When hexagonal Rb3Ta5O14 (P-62m, hexagonal) is calculated with the study of doping limits (r2SCAN, against HSE06's band edges), the p-type doping limit above the valence-band top is 1.74 eV and the n-type doping limit below the conduction-band bottom is 0.33 eV.
When monoclinic ordered Ge0.125Si0.875 (P21, monoclinic) is calculated with the study of doping limits (r2SCAN+rVV10, against HSE06's band edges), the p-type doping limit above the valence-band top is -0.74 eV and the n-type doping limit below the conduction-band bottom is -0.82 eV.
We ran the study of doping limits (r2SCAN, against HSE06's band edges) on orthorhombic Ba4HfTiSe4S4 (Cmmm, orthorhombic) and found that its p-type doping limit above the valence-band top is 0.36 eV and its n-type doping limit below the conduction-band bottom is -0.94 eV.
We ran the study of doping limits (r2SCAN+rVV10, against HSE06's band edges) on orthorhombic ZnBeSe2 (Pmc21, orthorhombic) and found that its p-type doping limit above the valence-band top is -0.79 eV and its n-type doping limit below the conduction-band bottom is 1.00 eV.
When CsErS2 (R-3m) is calculated with the study of doping limits (r2SCAN, against HSE06's band edges), the p-type doping limit above the valence-band top is -0.12 eV and the n-type doping limit below the conduction-band bottom is -0.58 eV.
When rhombohedral ordered InTe0.5Se0.5 (R3m, rhombohedral) is calculated with the study of doping limits (r2SCAN+rVV10, against HSE06's band edges), the p-type doping limit above the valence-band top is -0.60 eV.
We ran the study of doping limits (r2SCAN, against HSE06's band edges) on trigonal NaSrCaNF2 (P3m1, trigonal) and found that its p-type doping limit above the valence-band top is 0.81 eV, its n-type doping limit below the conduction-band bottom is 0.61 eV and its lower doping limit is 0.61 eV.
When tetragonal MgGa2Te4 (I-4, tetragonal) is calculated with the study of doping limits (r2SCAN+rVV10, against HSE06's band edges), the p-type doping limit above the valence-band top is 0.70 eV, the n-type doping limit below the conduction-band bottom is 0.67 eV and the lower doping limit is 0.67 eV.
When orthorhombic ZnSiP2 (Pca21, orthorhombic) is calculated with the study of doping limits (r2SCAN, against HSE06's band edges), the p-type doping limit above the valence-band top is -0.08 eV, the n-type doping limit below the conduction-band bottom is 0.14 eV and the higher doping limit is 0.14 eV.
We ran the study of doping limits (r2SCAN, against HSE06's band edges) on tetragonal Ta2O5 (I4/mmm, tetragonal) and found that its p-type doping limit above the valence-band top is 1.25 eV.
We ran the study of doping limits (r2SCAN, against HSE06's band edges) on beta-InGaO3 and found that its p-type doping limit above the valence-band top is 0.82 eV.
We ran the study of doping limits (r2SCAN, against HSE06's band edges) on rhombohedral RbYTeSe (R3m, rhombohedral) and found that its p-type doping limit above the valence-band top is -0.39 eV, its n-type doping limit below the conduction-band bottom is -0.70 eV and its higher doping limit is -0.39 eV.